Sb substituting for Si at the metastable form of the coincidence interface of tetragonal MoSi2(110) with O-terminated α-quartz SiO2(0001), substituting for Si 0.7 Å from the interface plane, one solute atom per 1.59 nm², matched at 9:7 surface cells, rotated by 19°, SiO2 strained by 4.4% and 4%
functional: r²SCAN
remark: not checked against measurements; an idealized interface, with no sites tried inside the SiO2; the partner has distorted; the clean interface may be only metastable; the host has moments that may be an artifact; the solute relaxes over 1 Å off that site
segregation energy from a substitutional site in bulk MoSi2 (negative if bound): -1.87 eV

Ni2Si in Pnma, S migration by the interstitial mechanism, in the slowest direction, along [001]
functional: PBEsol + harmonic transition-state theory on rescaled r2SCAN geometries and vibrations
remark: not checked against measurements; the small cell strains the interstitial, raising its energy; the small cell strains the saddle, raising its energy; an unconverged hop may be higher; most of the impurity would be trapped at vacancies, so a measured diffusivity would be lower
log10 of the diffusivity in m²/s (100 °C): -14.0
log10 of the diffusivity in m²/s (400 °C): -11.0
log10 of the diffusivity in m²/s (800 °C): -9.6
activation energy of diffusion (Arrhenius slope at 400 °C): 0.50 eV
log10 of the diffusion prefactor D0 in m²/s (400 °C): -7.3

amorphous oxide of In and Zn in the atomic ratio 1:5, O atom (bonded to 1 In and 3 Zn at 1.96 to 2.24 Å), defect-free, quenched sample 6
functional: r²SCAN
remark: such values missed their lab check; a learned potential made the glass
quadrupole coupling C_Q of ¹⁷O: 3.53 MHz
field-gradient asymmetry η: 0.43

β-Si3N4(0001) with 6.0 NH2 and 6.0 NH per nm², band of the C-C stretch of CH3 bonded to C (mixed with the skeletal bend at C bonded to three C and Hf; one mode per cell) at the reacting site after the step N-H* + Hf(MeCp)2Me(OMe) → N-Hf(MeCp)2(OMe)* + CH4, 1.5 nm² cell
functional: r2SCAN+rVV10
remark: not checked against measurements; the product may have lower forms
infrared intensity (per cell, field normal to the surface): 0.5 km/mol

TiN(001)/m-ZrO2(010)/TiN(001) stack with 5.5 extra O atoms per nm², Ti atom (bonded to 1 H at 1.75 Å and 6 N at 2.12 to 2.27 Å; bonded to the added H; 4.3 Å into the electrode from the electrode's outer plane) at interstitial H (3.3 Å into the electrode from the electrode's outer plane) in a stack
functional: r²SCAN
remark: one small model of the interface; a lower structure may be missing
Bader charge of Ti (ground state): 1.76 e

CH3OH* dissociation into CH3O* + H* on the Ir(111) surface at an acac coverage of 1.9 nm⁻², 1.61 nm² cell, acac: acetylacetonate
functional: harmonic transition-state theory on RPBE//rev-vdW-DF2
remark: the barrier may be too high, as the path starts above the reactants' lowest state; any barrier to entering the layer is left out
log10 of the reaction probability per collision from the gas (300 °C, if the layer doesn't block it): -9.1

monoclinic HfO2:S (P21/c, S on 6.25% of anion sites), stress-free, Hf32O60S4 cell
functional: r2SCAN+rVV10
mean static permittivity (at fixed strain): 19.4
lowest principal static permittivity (at fixed strain): 16.6
middle principal static permittivity (at fixed strain): 19.9
highest principal static permittivity (at fixed strain): 21.7

Te on S's site in free-standing monolayer MoSSe (Janus 2H)
functional: r2SCAN+rVV10
remark: not checked against measurements
formation energy when neutral (from solid Te and α-S): 0.98 eV

α-cristobalite SiO2(101) slab with 4.9 single Si–OH groups per square nanometer of surface, reaction In-O-H* + ZrCl4 → In-O-ZrCl3* + HCl (next cycle's ligand exchange; following O-H* + InMe3 → O-InMe2* + CH4 and then O-InMe2* + H2O → O-InMe(OH)* + CH4 and then O-InMe(OH)* + H2O → O-In(OH)2* + CH4; the grafted In is bonded to one O and one OH of the surface), 1.63 nm² cell
functional: HSE06-D3(BJ)//r2SCAN+rVV10
remark: the starting surface has a lower form
lowest unoccupied level of the slab (after the step, with any gaseous product gone, relative to vacuum): -3.27 eV

bare Ge(100), with buckled dimers (p(2×2)), C atom (bonded to H, C and 2 Co) of intact adsorbed dicobalt hexacarbonyl tert-butylacetylene, coverage 0.78 per nm²
functional: PBEsol ΔSCF on r2SCAN+rVV10 geometries
remark: not checked against measurements; partly dissociated, with a bond stretched by over 18%; less sure, as electrons probably drifted into a level that the hole pulls down
core-level C 1s binding-energy shift (relative to C bonded to H, C and 2 Co in gaseous CCTBA): -1.55 eV

gaseous ZnH(NiPr2), name: (diisopropylamido)hydridozinc
functional: G0W0@ωB97X-D3(BJ)//ωB97X-D3(BJ)
remark: not checked against measurements
binding energy of occupied level 2 (counted from the highest, with levels of like energy grouped): 10.4 eV
binding energy of occupied level 3 (counted from the highest, with levels of like energy grouped): 11.7 eV
binding energy of occupied level 4 (counted from the highest, with levels of like energy grouped): 11.7 eV
binding energy of occupied level 5 (counted from the highest, with levels of like energy grouped): 12.0 eV
binding energy of occupied level 6 (counted from the highest, with levels of like energy grouped): 12.5 eV
binding energy of occupied level 7 (counted from the highest, with levels of like energy grouped): 12.6 eV

polar orthorhombic (Pca21) ZrO2 with Ba on 6.25% of the cation sites and compensating vacancies on 3.12% of the O sites, clamped to the polar phase's (111) plane at 0% biaxial strain, in its own lowest orientation, one quasi-random Zr30Ba2O62 cell
functional: r²SCAN
remark: not checked against measurements
energy relative to the polar Pca21 film: 0.0 meV per formula unit

V_O near the a-Al2O3/a-SiO2 interface, 0.9 Å into the amorphous SiO2 from interface 1, total charge 0, reaction: Si-Si + H2O → Si-OH + H-Si
functional: r2SCAN + harmonic transition-state theory
remark: one path at one site in one model; an end point may not be fully relaxed; more than one step, with one saddle converged; only H's modes are counted; no tunnelling; not checked against measurements
kinetic isotope effect on the forward rate, hydrogen over deuterium (at 125 °C): 4.4
kinetic isotope effect on the forward rate, hydrogen over deuterium (at 400 °C): 2.6

initially bare Ag(100), after adsorbing 3.0 F per nm², removal of one surface atom as Ag(g), 1.33 nm² cell
functional: rev-vdW-DF2//r2SCAN+rVV10
remark: not checked against measurements; an upper bound
removal energy (at the easiest site found, with any ligands taken from the surface): 3.08 eV

the aqueous cleavage of the Si-Si bond of SiF3-SiH2CH3 (a cluster model of carbon-doped silicon) by F⁻, 3 further explicit waters, etchant at 1 mol/L, associative path
functional: r2SCAN-D4/SMD//B3LYP-D4
remark: this method missed its lab check; no saddle was found, so a constrained structure stands in for it
Gibbs energy of the first transition state relative to the separated reactants (Si-F forms, 25 °C): 28.1 kJ/mol

O3(ads) → O2(ads) + O(ads) on Rh(211) at a CH2CHCH2 precoverage of 2.8 nm⁻², 1.07 nm² cell
functional: harmonic transition-state theory on rev-vdW-DF2
remark: this method missed its lab check on clean surfaces' barriers; the layer rearranges into a higher form than its reference, and a lower one may exist; no saddle, as the path falls straight to the products
log10 of the backward rate constant in s⁻¹ (300 °C, per site at unit coverages): -8.5
log10 of the reaction probability per collision from the gas (300 °C, if the layer doesn't block it): 0.0

interstitial H near the interface of amorphous Al2O3 on SnO(001), 0.0 Å into the SnO from interface 1, bonded to 1 O at charge +1, bonded to 1 Sn at charge -1
functional: r2SCAN+rVV10
remark: one site in one model; one charge is only metastable; includes a wider rearrangement of the stack; the H stays a proton, with its electrons on the stack's own atoms; the same calculation in HSE06 missed its lab check
transition level above valence band of SnO (0/-1): 0.00 eV

α-Al2O3 in R-3c, interstitial Co, charge 0, spin 1/2, about C1 symmetry, nucleus: O with 4 Al at 1.89 to 2.00 Å, 2.37 Å from the atom with the most spin
functional: HSE
remark: this charge is never the stable one
principal ¹⁷O hyperfine value (smallest in size): -21.1 MHz
principal ¹⁷O hyperfine value (middle in size): -21.4 MHz
principal ¹⁷O hyperfine value (largest in size): -33.6 MHz
core-polarization part of the isotropic ¹⁷O hyperfine coupling: 2.35 MHz

substitutional C on an O site with added H near the amorphous SiO2/amorphous InGaZnO4 interface, 2.5 Å into the amorphous InGaZnO4 from interface 2
functional: HSE
remark: one site in one model; this method missed its lab check
isotropic C-13 hyperfine coupling of the atom with the most spin (charge state +2): 61.7 MHz

Ru2Al3 in I4/mmm, #139, vacancy-mediated Na diffusion, on Ru's site, paired with a vacancy of Ru, rich limits set by the pure elements or spontaneous vacancies, ignoring other compounds
functional: PBEsol on r2SCAN geometries
remark: the same calculation in r2SCAN missed its lab check; an upper bound; diffusion in real samples may be far faster
activation energy of diffusion with equilibrium vacancies (Ru-rich): 5.05 eV
activation energy of diffusion with equilibrium vacancies (Al-rich): 3.37 eV

monoclinic gallium oxide, Zn-In pair (Zn_Ga–In_Ga), charge 0, spin 1/2, on the Ga site with 4 O at a mean 1.84 Å and the Ga site with 6 O at a mean 2.00 Å, about Cs symmetry, nucleus: In with 6 O at 2.07 to 2.20 Å, part of the defect, 3.7 Å from the atom with the most spin
functional: DD-PBE0 on HSE06 geometries
quadrupole coupling eQVzz/h of ¹¹⁵In: 123 MHz
net spin on the atom (in its Voronoi cell): 0.000 electrons

amorphous oxide of In and Zn in the atomic ratio 5:1, 12 Zn atoms, defect-free, quenched sample 5
functional: HSE06 on r2SCAN geometries
remark: such values missed their lab check; a learned potential made the glass
mean size of the quadrupole coupling C_Q of ⁶⁷Zn (over all): 19.9 MHz
mean size of the quadrupole coupling C_Q of ⁶⁷Zn (over the 9 bonded to 4 O): 21.4 MHz
mean size of the quadrupole coupling C_Q of ⁶⁷Zn (over the 3 bonded to 5 O): 15.4 MHz

the reaction SiH3CH3* → CH3* + SiH3* on Si-terminated TaSi2(10-12) precovered with 6.5 I per nm², 1.53 nm² cell
functional: harmonic transition-state theory on RPBE//rev-vdW-DF2
remark: the surface itself rearranges; an adsorbed state may be short-lived; the barrier may be far too high, as the path may not begin at the reactant's lowest pose; the search may have missed a lower arrangement of the layer; only an estimate, as no saddle converged; the reactant is unbound in this method, so this means little
log10 of the forward rate constant in s⁻¹ (200 °C): -21.3
log10 of the forward rate constant in s⁻¹ (300 °C): -15.9
log10 of the forward rate constant in s⁻¹ (400 °C): -12.1

free-standing SnO2(110) thin film (rutile, P42/mnm, 6 cation layers), 2×1 cell, bare, doped with 2 Al for Sn and 1 O vacancy per 43 Å² cell, dopants in the middle layers
functional: one-shot HSE06 on r2SCAN+rVV10 orbitals and geometries
remark: not checked against measurements
solution energy (taking up corundum and giving off rutile SnO2): 1.039 eV per Al

amorphous Ga-Zn oxide (Ga:Zn = 5:1), O atom (bonded to 2 Ga and 2 Zn; 3.20 Å from the defect) at interstitial H (charge +1; as a hydroxyl; nearest metals Ga at 2.3 Å, Zn at 2.4 Å, Zn at 2.8 Å, Ga at 3.0 Å and Ga at 3.3 Å)
functional: HSE06 on r2SCAN geometries
remark: such values missed their lab check; a learned potential made the glass
quadrupole coupling C_Q of ¹⁷O: -2.98 MHz

amorphous In-Ga-Zn oxide (In:Ga:Zn = 2:1:3), O atom (bonded to 3 In and 2 Zn; 2.92 Å from the defect) at interstitial H (charge +1; as a hydroxyl; nearest metals In at 2.5 Å, Zn at 2.6 Å, In at 2.6 Å, Zn at 2.7 Å and Zn at 2.8 Å)
functional: HSE06 on r2SCAN geometries
remark: such values missed their lab check; a learned potential made the glass
quadrupole coupling C_Q of ¹⁷O: -2.25 MHz

hexagonal lanthanum oxide in P-3m1, #164, substitutional Cu impurity at the La site (Cu_La)
functional: r2SCAN with HSE06 band edges
remark: such peaks were too low in GaN; this method missed its lab check on levels
emission peak if radiative (electron capture at charge -1): 0.91 eV

amorphous In-Ga-Zn-O (In:Ga:Zn = 3:2:1), O atom (bonded to 1 In, 1 Ga and 1 Zn; 3.19 Å from the defect) at an O vacancy holding one H (charge -1; as H on metal; the missing O was bonded to 2 In and 2 Ga; nearest metals Ga at 1.6 Å, Ga at 1.7 Å, In at 2.5 Å, In at 2.9 Å and In at 3.5 Å)
functional: HSE06 on r2SCAN geometries
remark: such values missed their lab check; a learned potential made the glass; metals trap two of the electrons, and in HSE06 such forms are almost never as stable as charge +1; includes a lasting rearrangement of the glass
quadrupole coupling C_Q of ¹⁷O: 4.95 MHz

amorphous In-Ga-Zn-O (In:Ga:Zn = 3:1:1), Ga atom (neighbours O at 1.81, 1.82, 1.89 and 1.95 Å; nearest metal In at 3.00 Å), defect-free, quenched sample 6
functional: LAK ΔSCF on r2SCAN geometries
remark: not checked against measurements; a learned potential made the glass
core-level Ga 2p binding-energy shift (relative to its element's mean in the defect-free film): 0.36 eV

wurtzite gallium nitride, Be-Be pair (Be_Ga–Be_Ga), charge -1, Cs symmetry, local vibrational mode: the 7th highest of 9, in a phonon gap
functional: r²SCAN
remark: its lab check passed, but had no case like this
harmonic wavenumber: 453 cm-1

acetic acid adsorbed on graphite(0001), coverage 0.77 per nm², intact
functional: r2SCAN+rVV10
net Bader charge on the adsorbate: -0.01 e
work function change on adsorption: -0.06 eV

bare amorphous HfO2, C atom (in CH3O; bonded to 3 H and O) of reacted MeOH (split into CH3O (on Hf) and H (on O)), coverage 0.84 per nm²
functional: r2SCAN on r2SCAN+rVV10 geometries
remark: one small patch, and a learned potential made the glass; other products may be lower
Bader charge of C (ground state): 0.59 e
Bader charge of C (with the core hole, counting its charge): -0.53 e
adsorbate's gain of Bader electrons with the core hole (which overstates the charge transfer): 0.19